Simulation summary

Mo(110) surface carrying 28.6 adsorbed fluorine atoms per nm², with no termination before adsorption, reaction HF(g) → F(surface) + 1/2 H2(g), lateral cell area of 0.84 nm² by r2SCAN+rVV10 (remark: this method missed its lab check; a rebuilt layer, which a real surface needn't reach) -> average reaction energy from zero to this coverage -0.85 eV
P-4m2 Si3Ge with 2.5×10²⁰ Bi atoms/cm³ occupying 2.08% of the Ge positions, ordered alloy supercell, periodic charge-neutral doping, pristine r2SCAN lattice constants, SOC not included by r²SCAN (remark: the same calculation in HSE06 missed its lab check) -> optical mass m_opt of the unperturbed host bands filled to the same electron concentration 0.435 mₑ, unscreened plasma energy of the undoped host in the rigid-band approximation at the same electron concentration 0.892 eV
O adatom on free-standing monolayer 2H-MoTe2 by rev-vdW-DF2 (remark: the same atoms are lower as another defect; not checked against measurements) -> binding energy of the free neutral atom to the sheet (positive if bound) 3.07 eV
chlorine-covered (111) surface of silicon, reaction P(SiH3)3(g) + Cl* → P(SiH3)2* + SiH3Cl(g) (exchange with a surface group; the two bonds swap partners) at a surface Si atom, periodic cell with a 1.15 nm² cross section by HSE06-D3(BJ)//r2SCAN+rVV10 with a CCSD(T) cluster correction (remark: not checked against measurements) -> forward barrier from the adsorbed state 3.08 eV, energy of the activated complex with the isolated reactants taken as zero 2.66 eV, reverse barrier from the adsorbed products 2.53 eV, overall kinetic barrier (largest E_later − E_earlier over all pairs of states, counting desorption) 3.08 eV
t-HfO2 (101) slab in vacuum (P42/nmc, 6 cation layers), planes indexed in a 3.6 × 3.6 × 5.2 Å lattice, bare surfaces, 2 neodymium replacing hafnium and 1 oxygen vacancy per 45 Å² cell, dopants in the middle of the film by one-shot HSE06 on r2SCAN+rVV10 orbitals and geometries (remark: not checked against measurements; includes the doped film's leaving its phase) -> solution energy (taking up hexagonal Nd2O3 and giving off monoclinic HfO2) -0.858 eV per Nd
gaseous methoxo(methyl)bis(methylcyclopentadienyl)zirconium (Zr(MeCp)2Me(OMe)), O atom (bonded to C and Zr), single molecule in vacuum by PBEsol ΔSCF on r2SCAN+rVV10 geometries (remark: its lab check passed, but lacked some of these elements) -> O 1s photoelectron peak position on a vacuum-referenced binding-energy scale calibrated with one experimental line 536.54 eV, O 1s core-level shift with respect to O bound to 2 H atoms in gaseous H2O -3.36 eV
wurtzite AlN alloyed with Ca and V at 16.7% and 8.33% of the cation sites, respectively, σ = 0, monodomain, single SQS configuration, Al36Ca8V4N48 by DFT-LDA (remark: not checked against measurements) -> C11 284 GPa, C12 128 GPa, C13 117 GPa, C33 248 GPa, C44 79 GPa
(0001) face of beta-Si3N4 carrying 6.0 NH2 and 6.0 NH groups per square nanometer, etch step (*N)2(*NH)Si(OH) + HF(g) → (*N)2(*NH)SiF + H2O(g) (HF replacing OH), periodic slab with a lateral area of 1.50 nm² by r2SCAN+rVV10 -> vacuum-referenced energy of the slab's highest occupied state after reaction and desorption of any volatile product -4.42 eV, E_LUMO − E_vac of the slab (after the step, any gaseous product desorbed) -0.57 eV, Δμ per cell along the outward normal (final minus initial surface, any gaseous product removed) 0.05 e Å
an adatom of O on free-standing monolayer GaSe by dielectric-dependent range-separated hybrid r2SCAN (remark: a charge is only barely stable) -> preferred charge state when the Fermi level lies at the middle of the band gap 0.00 e, highest thermodynamically stable charge state 0.00 e, lower limit of the stable charge-state range -2 e
lone Mo atom on unsupported monolayer 1H-MoS2 with one S vacancy on the upper face, under 2% in-plane biaxial tension by r2SCAN+rVV10 (remark: not checked against measurements; the top is a crossing of two electronic states) -> penetration barrier from above, relative to the landing site 2.81 eV, E_b(bottom→top) through the sheet, referenced to the landing site 0.86 eV
HfO2 in space group Pca2₁ (No. 29), (111) film, ε_xx = ε_yy = +1% by r2SCAN+rVV10 (remark: not checked against measurements) -> unit-cell parameter a 5.256 Å, cell length b 5.039 Å, cell parameter c 5.060 Å
reduced-density amorphous InGaZnO4 (ρ = 5.24 g cm⁻³), O atom (bonded to 2 Ga and 1 Zn; 2.92 Å from the defect) at an O vacancy (charge 0; the missing O was bonded to 2 In and 1 Ga; nearest metals In at 2.4 Å, In at 2.5 Å, Ga at 3.1 Å, Ga at 3.4 Å and In at 3.5 Å) by HSE06 on r2SCAN geometries (remark: such values missed their lab check; a learned potential made the glass) -> oxygen-17 quadrupolar coupling C_Q 4.69 MHz
Ta(NtBu)(NEt2)3 adsorbed on Ru(0001), with a full layer of H in fcc hollows, associative (non-dissociative) adsorption at 0.63 nm⁻² by r2SCAN+rVV10 (remark: at best metastable, as a reacted form is lower in r2SCAN+rVV10) -> deformation energy of the surface 0.01 eV, E_def(adsorbate) 0.06 eV, interaction term of the adsorption energy, with adsorbate and surface in their deformed geometries -1.33 eV, nonlocal dispersion contribution to the adsorption energy -1.09 eV
aqueous reaction CH3C(O)OOH + H10OSi5 (SMILES O[SiH]1[SiH2][SiH2][SiH2][SiH2]1) → CH3COOH + H10O2Si5 (SMILES O[SiH]1O[SiH2][SiH2][SiH2][SiH2]1), 1 M in pure H2O, no dissociation, no explicit solvent waters by LC-ωPBE-D3(BJ)/SMD//B3LYP-D4 (remark: checked against only a few measurements) -> Δ_rG(25 °C) -519.5 kJ/mol
α-quartz SiO2 (space group P3221), Ga on Si's site next to interstitial H, charge 0 by r²SCAN (remark: such values missed their lab check) -> initial-state chemical shift of the silicon 2p binding energy for one atom 3.1 Å from the centre of the defect, referenced to the perfect lattice -0.46 eV, initial-state chemical shift of the oxygen 1s binding energy for one atom 3.2 Å from the centre of the defect, referenced to the perfect lattice 0.30 eV, initial-state O 1s core-level binding-energy shift relative to the perfect crystal (single atom 3.4 Å from the defect center, lower value of the 2 inequivalent sites at that distance) 0.19 eV, initial-state O 1s core-level binding energy shift relative to the pristine crystal for an atom 3.4 Å from the defect center (higher value of 2 inequivalent site types at that distance) 0.33 eV, initial-state chemical shift of the silicon 2p binding energy for one atom 3.4 Å from the centre of the defect, referenced to the perfect lattice -0.45 eV, initial-state chemical shift of the oxygen 1s binding energy for one atom 3.7 Å from the centre of the defect, referenced to the perfect lattice 0.13 eV
Al(Me-amd)(C2H5) adsorbed on Al/Sc-terminated Al3Sc(111), Me-amd: N,N'-dimethylacetamidinate by r2SCAN+rVV10//rev-vdW-DF2 (remark: the same calculation in rev-vdW-DF2 missed its lab check) -> formation energy (reference phases: Al(s), CH4(g), NH3(g), H2(g)) 4.16 eV
Ta at the coincidence interface of Ir(111) with Ti-terminated TiN(111), substituting on the most compressed Ir site, one solute atom per 1.02 nm², matched at 16:13 surface cells, rotated by 13.9°, TiN strained by 0.8% and 0.8% by r²SCAN (remark: not checked against measurements; an idealized interface, with no sites tried inside the TiN) -> dopant or impurity segregation energy, bulk Ir substitutional site as zero (negative if trapped) 0.37 eV
Si0.5Ge0.5(100)-(2×1), one Cl per dimer atom, with 6.5 Cl per nm² then replaced by F, lateral cell area of 1.23 nm² by rev-vdW-DF2//r2SCAN+rVV10 (remark: a rebuilt layer, which a real surface needn't reach; one random arrangement of the alloy; r2SCAN+rVV10 missed its lab check on level shifts) -> surface-modification-induced change in vacuum level relative to the electrostatic potential at the slab center -0.49 eV
gaseous Ru(dmpd)2⁺, doublet, cation of: bis(2,4-dimethylpentadienyl)ruthenium by ωB97X-D3(BJ) -> shortest distance from the central ruthenium atom to a ligand carbon atom 2.192 Å, center-to-ligand d_max(Ru–C) 2.256 Å, dmpd-Ru-dmpd angle 166 degrees
pristine (100) surface of TiN, bis(cyclopentadienyl)ruthenium adsorbed on a full inhibitor layer of butanethiol (bound by BuSH → C4H9S* + ½ H2; 5.6 per nm²), lateral cell area: 1.78 nm² by optB88-vdW//r2SCAN+rVV10 (remark: not checked against measurements; the reference layer relaxed to a lower form) -> adsorption energy for molecular (undissociated) adsorption, negative if favourable -0.58 eV
hydrogenated amorphous silicon carbonitride (SiCN:H) with 39% H (modelled as Si36N22C28H54), one Xe atom, at one cell's bottleneck, centred 0.98 Å from the nearest atom of the undisturbed glass, closest contact Xe to H 2.59 Å by PBE0-D3(BJ) on r2SCAN+rVV10 geometries (remark: not checked against measurements; the glass is a bond-switching model) -> E_TS − E_gas for permeation (TS: highest point of the easiest path through the glass, gas: free-gas reference state) 1.25 eV, bottleneck energy of the easiest diffusion path through the glass, relative to the most stable site 1.40 eV
loss of neutral NH2 from RhF(NH2)⁻ to form RhF⁻ in the gas phase by ωB97M-V//ωB97X-D3(BJ) (remark: not checked against measurements; a ground state's spin is unsure) -> fragmentation energy at 0 K 3.57 eV
gas-phase dissociative ionization e⁻ + AlMeI2 → AlI2⁺ + CH3 + 2 e⁻ by ωB97M-V//ωB97X-D3(BJ) (remark: not checked against measurements) -> thermodynamic energy threshold E_thr at 0 K 10.64 eV
an isolated pair of neutral Na and Mg atoms, lowest electronic state found, classical scattering by the repulsive part of the potential, by centre-of-mass energy by scalar-relativistic MP2 (remark: not checked against measurements) -> diffusion cross-section Q⁽¹⁾ at E = 100 eV 2.31 Å², diffusion cross-section Q⁽¹⁾ at E = 300 eV 1.26 Å², diffusion cross-section Q⁽¹⁾ at E = 1000 eV 0.499 Å², diffusion cross-section Q⁽¹⁾ at E = 3000 eV 0.199 Å²
P-doped Cu(100) (one substitutional dopant, site 5.4 Å below the surface) by BEEF-vdW on rescaled rev-vdW-DF2 geometries (remark: the same calculation in rev-vdW-DF2 missed its lab check on pure metals) -> ΔE for host + PH3(g) → host with P in place of one Cu + 3/2 H2(g) + Cu(s) -0.01 eV
zinc-blende ZnS(110), with one H2S for each top Zn, a third of them split into SH and H, N atom (in C6H18HfN3; bonded to 2 C and Hf; one of 3 alike) of the adsorbed product of the step S-H* + Hf(NMe2)4 → S-Hf(NMe2)3* + HNMe2, adsorbate coverage of 0.82 per nm² by PBEsol ΔSCF on r2SCAN+rVV10 geometries (remark: not checked against measurements; the surface is metastable, as it has a lower form; the product may have lower forms) -> N 1s core-level shift with respect to N bound to 2 C and Hf in gas-phase Hf(NMe2)4 -0.68 eV
gaseous CdI, name: cadmium monoiodide by ωB97M-V without VV10//ωB97X-D3(BJ) -> permanent dipole moment (PDM) 2.96 D
gaseous B(OEt)3, name: triethoxyborane (TEB) by binary-encounter-Bethe (BEB) theory on Hartree-Fock orbitals with an ωB97M-V threshold (remark: not checked against measurements) -> electron collisional ionisation rate coefficient in a Maxwellian plasma with kT_e = 2 eV 2.6e-16 m³/s, electron collisional ionisation rate coefficient in a Maxwellian plasma with kT_e = 3 eV 2.6e-15 m³/s, electron collisional ionisation rate coefficient in a Maxwellian plasma with kT_e = 5 eV 2e-14 m³/s, electron collisional ionisation rate coefficient in a Maxwellian plasma with kT_e = 10 eV 1.3e-13 m³/s
zinc-blende AlP (space group No. 216), Cl(P) center, defect charge of +2 by r²SCAN -> Cl self-force constant (same in all directions) 2.4 eV/Å²
isolated neutral Ba–Bi atom pair, putative electronic ground state by scalar-relativistic r2SCAN -> energy gap between the two lowest electronic configurations found at 1.8 Å 0.57 eV, energy gap between the two lowest electronic configurations found at 2.6 Å 0.56 eV, energy gap between the two lowest electronic configurations found at 2.8 Å 0.09 eV
isolated neutral Ar–Cu atom pair, energies in the center-of-mass system, collision at zero impact parameter, lowest state found by scalar-relativistic PBE0 (remark: not checked against measurements) -> classical turning point at 1 eV 1.975 Å, classical turning point at 3 eV 1.707 Å, classical turning point at 10 eV 1.440 Å, classical turning point at 30 eV 1.195 Å, classical turning point at 100 eV 0.918 Å, classical turning point at 300 eV 0.700 Å
oxygen segregated at the Ru(0001)∥Si-terminated 3C-SiC(111) coincidence interface, area per solute 0.76 nm², supercell with 4:3 surface cells, rotation angle 30°, in-plane strains in SiC of 1.4% and 1.4% by RPBE (remark: the same calculation in r2SCAN missed its lab check; an idealized interface, with no sites tried inside the SiC) -> Rice-Wang change in work of separation per solute atom, solute on the Ru fracture surface (negative if embrittling) -1.65 eV